DFT results

Q: What does PET-OMAD-S (machine-learned potential) give for monoclinic Hg2ZnTe3 (mercury zinc telluride) (Cc)?
A: The lowest optical phonon at the zone centre (negative if imaginary) is 16.57 cm⁻¹.

Q: What does PBEsol give for VCr5 (Cmmm)?
A: The lowest optical phonon at the zone centre (negative if imaginary) is 186.6 cm⁻¹.

Q: What does PBEsol give for tetragonal intermetallic Hf2RhAu3 (P4mm)?
A: The lowest optical phonon at the zone centre (negative if imaginary) is 71.02 cm⁻¹.

Task: estimate the SevenNet-0 (machine-learned potential) result for tetragonal Rh2PdSi2 (rhodium palladium silicide) (P4/mbm).
Answer: lowest optical phonon at the zone centre (negative if imaginary) 44.65 cm⁻¹